Computed values

According to PBEsol on HSE06 geometries, a Pd_{Sn} center in rutile SnO2 (charge +1, spin 1/2, about C2v symmetry, nucleus: Sn with 6 O at 2.05 to 2.10 Å, 5.49 Å from the atom with the most spin, mean of 2 alike) (remark: the isotropic part lacks core polarization) has an a_iso(¹¹⁹Sn) of 40.4 MHz and an axial component b of the tin-119 hyperfine tensor (A∥ = A_iso + 2b) of 0.89 MHz.